Simulation summary

HSE06 on r2SCAN geometries predicts that GaAs (space group F-43m) doped with 6.9×10²⁰ cm⁻³ Hg occupying 3.12% of the Ga sublattice (periodic dopants in charge state q = 0, undoped lattice parameters from r2SCAN, w/o SOC) (remark: not checked against measurements) has a Fermi level below the valence band edge (undoped host with as many holes in jellium) of 0.232 eV.
TASK on r2SCAN geometries predicts that InP (space group F-43m) doped with 6.1×10²⁰ cm⁻³ Hg occupying 3.12% of the In sublattice (periodically arranged neutral impurities, cell dimensions from r2SCAN+rVV10 for the undoped crystal, no spin-orbit interaction) (remark: not checked against measurements) has a Fermi level below the valence band edge (undoped host with as many holes in rigid bands) of 0.183 eV and a density of states at the Fermi level (undoped host with as many holes in rigid bands) of 5.1e+21 per eV per cm³.
LAK on r2SCAN geometries predicts that silicon-doped GaAlAs2 (P-4m2) containing 3.4×10²⁰ cm⁻³ of substitutional Si_As (1.56% of that sublattice) (chemically ordered alloy, periodic neutral impurities, r2SCAN lattice of the undoped host, spin-orbit coupling neglected) (remark: not checked against measurements) has a Fermi level below the valence band edge of 0.115 eV and a Fermi level below the conduction band edge of 1.866 eV.
r2SCAN gives CdTe (space group F-43m) doped with 4.5×10²⁰ cm⁻³ Na occupying 3.12% of the Cd sublattice (periodically arranged neutral impurities, cell dimensions from r2SCAN+rVV10 for the undoped crystal, no spin-orbit interaction) (remark: not checked against measurements) a Fermi level below the valence band edge (undoped host with as many holes in jellium) of 0.126 eV.
TASK on r2SCAN geometries gives ZnTe (F-43m) with P on 1.56% of the Te sites (2.8×10²⁰ cm⁻³) (periodic array of neutral dopants, at the undoped r2SCAN+rVV10 lattice, no spin-orbit coupling) (remark: not checked against measurements) a Fermi level below the valence band edge of 0.102 eV and a Fermi level below the conduction band edge of 2.704 eV.
HSE06 on r2SCAN+rVV10 geometries gives γ-InSe in space group R3m with Cd on 6.25% of its In sites, N(Cd) = 1.1×10²¹ cm⁻³ (bulk layered material, dopants in the neutral charge state, periodically repeated, on the site beside 3 Se and 1 In below the midplane of its layer (along z), pristine-host r2SCAN+rVV10 cell, 3m point symmetry, without SOC) (remark: not checked against measurements; another form is close in energy, and other methods may prefer it) a Fermi level below the valence band edge (undoped host with as many holes in jellium) of 0.509 eV.
HSE06 on r2SCAN geometries gives InSb (space group F-43m) doped with 4.5×10²⁰ cm⁻³ Si occupying 3.12% of the Sb sublattice (periodically arranged neutral impurities, cell dimensions from r2SCAN+rVV10 for the undoped crystal, no spin-orbit interaction) (remark: not checked against measurements) a Fermi level below the valence band edge (undoped host with as many holes in rigid bands) of 0.203 eV and a density of states at the Fermi level (undoped host with as many holes in rigid bands) of 3.5e+21 per eV per cm³.
TASK on r2SCAN geometries predicts that AlP (F-43m) with C on 3.12% of the P sites (7.6×10²⁰ cm⁻³) (periodic array of neutral dopants, at the undoped r2SCAN lattice, no spin-orbit coupling) (remark: not checked against measurements) has a Fermi level below the valence band edge (undoped host with as many holes in rigid bands) of 0.132 eV and a density of states at the Fermi level (undoped host with as many holes in rigid bands) of 8.3e+21 per eV per cm³.
HSE06 on r2SCAN geometries gives InAlP2 (P-4m2) with Be on 12.5% of the Al sites (1.4×10²¹ cm⁻³) (ordered alloy, periodic array of neutral dopants, at the undoped r2SCAN lattice, no spin-orbit coupling) (remark: not checked against measurements) a Fermi level below the valence band edge (undoped host with as many holes in rigid bands) of 0.306 eV and a density of states at the Fermi level (undoped host with as many holes in rigid bands) of 9e+21 per eV per cm³.
r2SCAN on r2SCAN+rVV10 geometries predicts that MoSe2 (2H polytype, P63/mmc) containing 3.2×10²⁰ Sb atoms per cm³ on 1% of its Se lattice sites (layered bulk, neutral dopants in a periodic supercell, undoped r2SCAN+rVV10 lattice parameters, without SOC) (remark: not checked against measurements) has a Fermi level below the valence band edge of 0.159 eV and a Fermi level below the conduction band edge of 1.131 eV.
HSE06 on r2SCAN geometries gives indium-doped Si3Ge (P-4m2) containing 3.8×10²⁰ cm⁻³ of substitutional In_Ge (3.12% of that sublattice) (chemically ordered alloy, periodic neutral impurities, r2SCAN lattice of the undoped host, spin-orbit coupling neglected) (remark: not checked against measurements) a Fermi level below the valence band edge of 0.178 eV and a Fermi level below the conduction band edge of 0.953 eV.
r2SCAN gives magnesium-doped InAlP2 (P-4m2) containing 6.8×10²⁰ cm⁻³ of substitutional Mg_Al (6.25% of that sublattice) (chemically ordered alloy, periodic neutral impurities, r2SCAN lattice of the undoped host, spin-orbit coupling neglected) (remark: not checked against measurements) a Fermi level below the valence band edge (undoped host with as many holes in jellium) of 0.211 eV.
LAK on r2SCAN+rVV10 geometries predicts that 2H-MoTe2 (P63/mmc) with Nb on 2% of the Mo sites (2.6×10²⁰ cm⁻³) (bulk layered crystal, periodic array of neutral dopants, at the undoped r2SCAN+rVV10 lattice, no spin-orbit coupling) (remark: not checked against measurements; the sampled k-points may miss some valleys) has a Fermi level below the valence band edge of 0.070 eV and a Fermi level below the conduction band edge of 0.995 eV.
r2SCAN predicts that cadmium-doped InAlP2 (P-4m2) containing 3.4×10²⁰ cm⁻³ of substitutional Cd_In (3.12% of that sublattice) (chemically ordered alloy, periodic neutral impurities, r2SCAN lattice of the undoped host, spin-orbit coupling neglected) (remark: not checked against measurements) has a Fermi level below the valence band edge of 0.131 eV and a Fermi level below the conduction band edge of 2.010 eV.
TASK on r2SCAN geometries gives GaSb (space group F-43m) doped with 2.7×10²⁰ cm⁻³ Mg occupying 1.56% of the Ga sublattice (periodically arranged neutral impurities, cell dimensions from r2SCAN+rVV10 for the undoped crystal, no spin-orbit interaction) (remark: not checked against measurements) a Fermi level below the valence band edge of 0.170 eV and a Fermi level below the conduction band edge of 1.072 eV.
TASK on r2SCAN geometries gives zinc-doped InAlP2 (P-4m2) containing 3.4×10²⁰ cm⁻³ of substitutional Zn_Al (3.12% of that sublattice) (chemically ordered alloy, periodic neutral impurities, r2SCAN lattice of the undoped host, spin-orbit coupling neglected) (remark: not checked against measurements) a Fermi level below the valence band edge (undoped host with as many holes in jellium) of 0.155 eV.
HSE06 on r2SCAN geometries gives GaP (F-43m) with Be on 3.12% of the Ga sites (7.7×10²⁰ cm⁻³) (periodic array of neutral dopants, at the undoped r2SCAN lattice, no spin-orbit coupling) (remark: not checked against measurements) a Fermi level below the valence band edge (undoped host with as many holes in jellium) of 0.223 eV.